First-principles data

formula & space group & theory & result \\
\hline
GaSbF$_6$ & C2/m, #12 & r²SCAN & Ga 4s orbital occupancy per atom 0.4; occupied Ga 4s band center relative to the valence band maximum -7.24 eV; Ga 4p orbital occupancy per atom 0.6; occupied Ga 4p band center relative to the valence band maximum -5.09 eV; Sb 5s orbital occupancy per atom 1.8; occupied Sb 5s band center relative to the valence band maximum -5.36 eV \\
La$_3$PdSi$_3$ & C2/m, #12 & r²SCAN & Si 3p orbital occupancy per atom 2.9; normalized first moment of the occupied Si 3p projected density of states about E$_F$ -2.47 eV \\
CuPdPtSe4 & Imma & r²SCAN & Cu 3d orbital occupancy per atom 9.7; normalized first moment of the occupied Cu 3d projected density of states about E$_F$ -2.77 eV; Pd 4d orbital occupancy per atom 8.8; normalized first moment of the occupied Pd 4d projected density of states about E$_F$ -3.89 eV; Pt 5d orbital occupancy per atom 8.5; normalized first moment of the occupied Pt 5d projected density of states about E$_F$ -4.48 eV \\
PbFe$_2$(P$_2$O$_7$)$_2$ & P-1, #2 & r²SCAN+U & Pb 6s orbital occupancy per atom 1.9; occupied Pb 6s band center relative to the valence band maximum -5.23 eV; Pb 6p orbital occupancy per atom 0.7; occupied Pb 6p band center relative to the valence band maximum -3.58 eV; Fe 3d orbital occupancy per atom 5.6; occupied Fe 3d band center relative to the valence band maximum -5.69 eV \\
Sc$_3$Hf$_2$Sb$_3$ & P6$_3$/mcm, #193 & r²SCAN & Sc 3d orbital occupancy per atom 2.0; normalized first moment of the occupied Sc 3d projected density of states about E$_F$ -1.58 eV; Hf 5d orbital occupancy per atom 3.4; normalized first moment of the occupied Hf 5d projected density of states about E$_F$ -2.17 eV; Sb 5s orbital occupancy per atom 1.5; normalized first moment of the occupied Sb 5s projected density of states about E$_F$ -10.36 eV \\
Nb$_2$CrIr$_9$ & P4/mmm, #123 & r²SCAN & Nb 4d orbital occupancy per atom 4.1; normalized first moment of the occupied Nb 4d projected density of states about E$_F$ -3.74 eV; Cr 3d orbital occupancy per atom 4.9; normalized first moment of the occupied Cr 3d projected density of states about E$_F$ -2.42 eV; Ir 5d orbital occupancy per atom 7.9; normalized first moment of the occupied Ir 5d projected density of states about E$_F$ -3.59 eV \\
La$_2$GeN & Cmcm, #63 & r²SCAN & La 5d orbital occupancy per atom 1.9; normalized first moment of the occupied La 5d projected density of states about E$_F$ -2.22 eV; La 4f orbital occupancy per atom 0.2; normalized first moment of the occupied La 4f projected density of states about E$_F$ -2.23 eV; Ge 4s orbital occupancy per atom 1.3; normalized first moment of the occupied Ge 4s projected density of states about E$_F$ -8.53 eV \\
K$_3$Mg$_2$CdCl$_9$ & P-3m1, #164 & r²SCAN+rVV10 & K 3p orbital occupancy per atom 6.0; occupied K 3p band center relative to the valence band maximum -11.67 eV; Cd 4d orbital occupancy per atom 10; occupied Cd 4d band center relative to the valence band maximum -6.65 eV; Cl 3p orbital occupancy per atom 5.8; occupied Cl 3p band center relative to the valence band maximum -1.37 eV \\